{"formula": "MnNi3Zn2", "sg": "P-3m1", "case": "(10-10) surface, 10.4 Å film", "xc": "MACE-MPA-0 (machine-learned potential)", "surface energy per unit area [J/m2]": 1.8}
{"formula": "(110) Ga₄Co₅Mg surface", "sg": "P4/mmm", "case": "8.1-Å-thick slab", "xc": "DFT (PBEsol)", "calculated band gap E_g [eV]": 0.0}
{"formula": "AgCaGe₂", "sg": "Pnma", "xc": "DFT (PBEsol)", "electronic DOS in a window of about ±0.4 eV centered on the Fermi energy [states/eV per atom]": 0.271, "G_VRH [GPa]": 26.93, "isotropic Young's modulus in the Voigt–Reuss–Hill (VRH) scheme [GPa]": 70.34, "ν_VRH": 0.306, "longitudinal wave velocity of the polycrystalline aggregate [km/s]": 4.045, "transverse elastic wave velocity in the polycrystal [km/s]": 2.139}
{"formula": "Mo₄Ta", "sg": "I4/mmm", "case": "manganese substituting for molybdenum (Mn_Mo) (8-fold site), on 1 of 20 sublattice sites", "xc": "PET-OMat-S (machine-learned potential)", "energy of substitution [eV]": 0.6}
{"formula": "(11-20) Al₂Nb₃ZrC₂ surface", "sg": "P3m1", "case": "6.3-Å-thick slab", "xc": "r2SCAN meta-GGA", "electronic DOS in a window of about ±0.2 eV centered on the Fermi energy [states/eV per atom]": 0.630}
{"formula": "GdNiBi", "sg": "F-43m", "case": "neutral O interstitial, 24-atom cell", "xc": "DFT (PBEsol)", "net spin magnetic moment per cell [μB]": 56, "highest spin magnetic moment among all atomic sites [μB]": 6.967}
{"formula": "Ag4Cl3Br", "sg": "I-42m", "case": "Te substituting for Cl (site 2 of 2), 1 in 12", "xc": "r2SCAN+D3(BJ)-ATM", "remark": "doubtful", "net spin magnetic moment per cell [μB]": 0.333, "highest spin magnetic moment among all atomic sites [μB]": 0.096}
{"formula": "8H-SiC", "sg": "P63mc", "observed": "a = 3.079, c = 20.147 Å (8H1 (ccch stacking))", "xc": "r2SCAN meta-GGA", "cell length a [Å]": 3.079, "unit cell dimension c [Å]": 20.14}
{"formula": "Ni₂Co₃Fe₂", "case": "(100)-oriented film, ≈8-Å-thick layer, indices in the ordered crystal's lattice basis", "xc": "DFT-LDA", "magnetization M [μB/atom]": 1.7}
{"formula": "kesterite CZTSe", "sg": "I-4", "case": "cadmium substituting for copper (Cd_Cu) (site 1 of 2), on 1 of 8 sublattice sites", "xc": "r2SCAN meta-GGA", "cell length a [Å]": 5.764, "unit cell dimension c [Å]": 11.46, "average distance from the impurity site to the 4 nearest atoms [Å]": 2.635, "change in cell volume per atom [%]": 2.993}
{"formula": "(11-20) TlYSeTe surface", "sg": "P-6m2", "case": "8.4-Å-thick slab", "xc": "r2SCAN meta-GGA", "surface energy per unit area [J/m2]": 0.5}
{"formula": "InSbO3", "case": "sheet", "xc": "r2SCAN meta-GGA", "electron affinity (EA) [eV]": 2.0}